Computed values

Substitutional O on the Si site at a perfect screw dislocation in cubic Si (No. 227) (Burgers vector 1/2⟨110⟩, line along ⟨110⟩, core structure: glide set, reconstructed with a double period, one defect per 15.4 Å of line) was studied in DFT-r2SCAN (remark: this method missed its lab check), where its Eb to the dislocation (q = 0, Eb > 0 attractive) equals 2.38 eV. Mg on Si's site at the C core of the basal 90° Shockley partial in SiC (P63mc) (4H polytype, Burgers vector 1/3⟨1-100⟩, line along ⟨11-20⟩, glide plane (0001), core structure: glide set, with the single-period reconstruction, one defect per 12.3 Å of line) was studied in dielectric-dependent r²SCAN hybrid on r²SCAN geometries (remark: the same calculation in r2SCAN missed its lab check in Si), where its defect–dislocation binding energy at midgap EF, q = -1 at the core and q = -2 in the bulk, positive for attraction equals 1.01 eV. Within dielectric-dependent r²SCAN hybrid on r²SCAN geometries, As on N's site at the threading screw (c-type) dislocation in AlN (P63mc) (Burgers vector [0001], line along [0001], lowest core structure found, one defect per 10.0 Å of line) (remark: the same calculation in r2SCAN missed its lab check in Si; the core shifts or is rebuilt, so it depends on the defects' spacing) is found to have an Eb to the dislocation (q = 0, Eb > 0 attractive) of 5.34 eV. Cu_i at the core of the undissociated screw dislocation in cubic GaAs (No. 216) (Burgers vector 1/2⟨110⟩, line along ⟨110⟩, core structure: glide set, reconstructed with a double period, one defect per 16.0 Å of line) was studied in HSE06 on r²SCAN geometries (remark: the same calculation in r2SCAN missed its lab check in Si; the core shifts or is rebuilt, so it depends on the defects' spacing), where its binding energy to the dislocation (positive = attractive) at a Fermi level 0.17 eV above the VBM equals 0.84 eV and its binding energy to the dislocation (positive = attractive) at a Fermi level 1.16 eV above the VBM equals 1.72 eV.